Computed values

SnBiSbS4 (R3m), sheet, 2 layers
functional: r2SCAN+rVV10
calculated minimum direct band gap: 0.725 eV

CaZn₂Si₂ (Imm2, No. 44), Siᵢ⁰ defect, 25-site supercell
functional: PBE
DOS near E_F (about ±0.4 eV): 0.275 states/eV per atom

ZrO2 (Pca21)
functional: r2SCAN+rVV10
formation energy from the elements: -3.80 eV atom⁻¹
measured: ZrO2 (monoclinic, P21/c): formation enthalpy = -258.5 kcal/mol (298 K)

LiInSe2 (Pna21), (010) surface, 8.6 Å film
functional: PBEsol+D3
E_vac − E_VBM: 6.11 eV

In2SeS (P-3m1), sheet, 1 layer
functional: PBEsol+D3(BJ)
remark: doubtful
E_vac − E_VBM: 6.30 eV

FeCo₂Se₄ (C2/m, No. 12)
functional: PBE
formation energy from the elements: -0.27 eV atom⁻¹

Mg₄SeTe₃(010) surface (Cm, No. 8), thickness t = 6.8 Å
functional: PBE
electron affinity: 3.22 eV

InGaAl₂O₆ (R32, No. 155)
functional: SevenNet-0 (machine-learned potential)
mean atomic volume: 10.2 Å^3/atom

YGaAl2O6 (R32)
functional: MACE-MPA-0 (machine-learned potential)
mean atomic volume: 10.0 Å^3/atom

MoRu(112̄0) surface (P6̄m2, No. 187), thickness t = 5.5 Å
functional: PBEsol
⟨d_NN⟩: 2.566 angstrom
film thickness measured between the outermost atomic centers: 3.765 angstrom
smallest interatomic separation: 2.559 angstrom

MgSnO2 (P21/m), (010) surface, 3.5 Å film
functional: AM05
E_vac − E_VBM: 4.43 eV

CoNiCu (P3m1), (11-20) surface, 5.0 Å film
functional: PBE
surface formation energy: 2.04 J m-2

CdZn₄Te₅(100) surface (I4̄m2, No. 119), thickness t = 8.9 Å
functional: PBE
electron affinity: 3.61 eV

NaLi₃Cr₂O₈ (C2/m, No. 12)
functional: PBEsol
density ρ: 2.854 g/cm3
⟨d_NN⟩: 1.774 angstrom
cell length a: 8.727 angstrom
cell parameter along the b axis: 5.814 angstrom
c-axis length: 6.324 angstrom
conventional unit-cell parameter β: 90.30 deg

TiIrO₄ (Cmmm, No. 65)
functional: LDA
DOS near E_F (about ±0.2 eV): 0.356 states/eV per atom

Sc₂GaN₃(101̄0) surface (P3̄m1, No. 164), thickness t = 5.5 Å
functional: PBEsol
E_vac − E_VBM: 5.42 eV